HSE06 gives SrNb6O16 (Amm2) a calculated band gap of 3.2 eV.

PBEsol+U gives Ba2UMnO6 (Fm-3m) (remark: doubtful) a calculated band gap of 0.0 eV.